First-principles data

When Bi2Sc2Sb2Se9 (space group Cm) is calculated with r²SCAN+D3(BJ) (remark: doubtful), the electron effective mass m* is 0.87 m_0.

When ZrSi5N8 (space group F-43m) is calculated with GFN1-xTB (tight binding), the G_VRH is 98.90 GPa, the polycrystalline Young's modulus (Hill) is 257.2 GPa, the elastic modulus C11 is 330.4 GPa, the elastic modulus C12 is 156.7 GPa and the elastic modulus C44 is 107.8 GPa.

We ran r²SCAN+SOC on TaSi7C3Ge5 (space group R3m) and found that its density of states within about 0.4 eV of the Fermi energy is 0.170 states/eV per atom.

When RuTlCsCl6 (space group F-43m) is calculated with TM, the density of states within about 0.2 eV of the Fermi energy is 0.737 states/eV per atom, the near-EF spin polarization is -100 % and the maximum spin magnetic moment on a single atom is 1.403 Bohr magnetons.